Computed values

formula, case, functional, remark, (+1/0) CTL referenced to the VBM of β-Ga2O3 [eV]
an O vacancy near the interface of amorphous Al2O3 on β-Ga2O3(-201), "5.4 Å into the amorphous Al2O3 from interface 2, at a site bonded to 3 Al", DFT (r2SCAN), one site in one model; a metastable level in HSE06; not converged with the cell's size; the same calculation in HSE06 missed its lab check, 2.96